| crystal | symmetry | method | net spin magnetization [T] |
|---|---|---|---|
| NbMn2Ni9 | P4/mmm | r2SCAN+SOC | 0.95 |